Simulation summary

At the r2SCAN meta-GGA level, Y12Ni5In (space group Immm) shows a nearest neighbours (Ni–Ni) of 2.43 Å, a nearest neighbours (Y–Ni) of 2.67 Å and a nearest neighbours (Y–In) of 3.36 Å.
According to r2SCAN+rVV10, SrCaCu2 (space group R3m) has a quadrupole coupling size (Ca) of 0.054 MHz and a highest NQR line (Ca) of 0.012 MHz.
At the r2SCAN meta-GGA level, Sc5Au4In (space group P4/mmm, no. 123) shows an electrons per atom (filled shells, In 5p) of 2.6 and a band centre from the Fermi level (filled shells, In 5p) of -2.57 eV.
According to r2SCAN meta-GGA, Rb2Pu3O8(TeO3)2 (space group P-1, no. 2) has a formation energy of -2.24 eV per atom.